First-principles data

## gas-phase reaction Ir(EtCp)(chd) + NH3 → Ir(NH2)(chd) + EtCpH, chd: 1,3-cyclohexadiene
r²SCAN-D4//PBE0-D3(BJ) results
remark: not checked against measurements; the saddle lies below the separated products; the barrier from the reactants' complex may be much higher
activation enthalpy at 298 K (one step, from separated reactants): 127.6 kJ/mol